Computed values

| crystal | space group | functional | density of states at the Fermi level [per eV per atom] |
|---|---|---|---|
| Rh5Ir4Pt | P4/mmm | DFT-r2SCAN | 1.09 |
| YMgZn17 | R3m | DFT-r2SCAN | 0.22 |
| V13Mo2 | P-1 | DFT-r2SCAN | 1.07 |
| Ca3Rh2Cu | P4/mmm | DFT-r2SCAN | 0.40 |
| Y2AuAl | P4/mmm | DFT-r2SCAN | 0.47 |
| MnPt15In4 | P4/mmm | DFT-r2SCAN | 0.85 |
| Li2ScSbO | P4/mmm | DFT-r2SCAN | 0.021 |
| LaGaAl | P-6m2 | DFT-r2SCAN | 0.50 |
| Sr2Pt4CuAs3 | P-4m2 | DFT-r2SCAN | 0.42 |
| pyrochlore Eu2Ru2O7 | - | DFT-r2SCAN | 0.99 |
| Ba4Hg3In | I4/mmm | DFT-r2SCAN | 0.71 |
| Ni6Cu5Ga | Immm | DFT-r2SCAN | 0.62 |